{"compound": "cleavage of the Si–Br bond in the Si(SiH3)3–Br cluster model of halogen-etched silicon by OH⁻ in aqueous solution", "system": "1 M etchant, +2 explicit H2O, direct reaction, no adduct formed", "method": "PBE0-D3(BJ)/SMD//B3LYP-D4", "remark": "this method missed its lab check", "Gibbs energy change ΔG for forming the prereaction complex from the separated reactants at 25 °C [kJ/mol]": 34.8, "free energy of the product complex with respect to the isolated reactants at 25 °C [kJ/mol]": -89.3}
{"compound": "solution-phase oxidation by HO2⁻ of the Si–Ge linkage in SiH2(GeH3)–GeH3 (a cluster mimicking SiGe, with water as solvent)", "system": "6 extra explicit H2O, [etchant] = 1 M, multistep oxidation pathway", "method": "LC-ωPBE-D3(BJ)/SMD//B3LYP-D4", "remark": "this method missed its lab check", "Gibbs energy change ΔG for forming the prereaction complex from the separated reactants at 25 °C [kJ/mol]": 21.5, "G(TS1) − G(separated reactants) for Si–O formation at 25 °C [kJ/mol]": 49.3, "Gibbs free energy of the intermediate (adduct) relative to the separated reactants at 25 °C [kJ/mol]": 37.9, "ΔG‡ of TS2 measured from the separated reactants at 25 °C (Ge–O formation with Si–Ge and O–O scission and H transfer) [kJ/mol]": 87.3, "free energy of the product complex with respect to the isolated reactants at 25 °C [kJ/mol]": -403.1}
{"compound": "aqueous hydrolysis by water of the Hf-O bond in the hafnium silicate cluster model Hf(OSiH3)2(OH)-OSiH3", "system": "3 extra explicit H2O, pure water, hydrolysis reaction", "method": "ωB97M-V/C-PCM//B3LYP-D4", "remark": "this method missed its lab check; includes the metal's uptake of water; the metal may hold too few waters; forms with a further bridge, which can be much lower, were left out", "Gibbs energy change ΔG for forming the prereaction complex from the separated reactants at 25 °C [kJ/mol]": -63.8, "Gibbs free energy of activation for Hf–O bond cleavage at 25 °C relative to the separated reactants [kJ/mol]": 11.5, "free energy of the product complex with respect to the isolated reactants at 25 °C [kJ/mol]": -32.0}
{"compound": "OH⁻-mediated Zr–O bond scission in the ZrO2 model cluster ZrF3-OZr(OH)3 in water", "system": "3 additional explicit water molecules, 1 M etchant, hydrolysis", "method": "ωB97M-V/SMD//B3LYP-D4", "remark": "this method missed its lab check; includes the metal's uptake of water; the metal may hold too few waters; forms with a further bridge, which can be much lower, were left out", "Gibbs energy change ΔG for forming the prereaction complex from the separated reactants at 25 °C [kJ/mol]": -166.7, "Gibbs free energy of activation for Zr–O bond cleavage at 25 °C relative to the separated reactants [kJ/mol]": -105.1}